First-principles data

compound  system  functional  remark  stable charge with the Fermi level at the VBM of amorphous ZrO2 [e]
O vacancy near the amorphous ZrO₂/amorphous Al₂O₃ interface  0.1 Å into the a-Al₂O₃ from interface 1  r2SCAN  one site in one model; shallow levels aren't counted; includes a wider rearrangement of the stack; a lower structure may be missing  2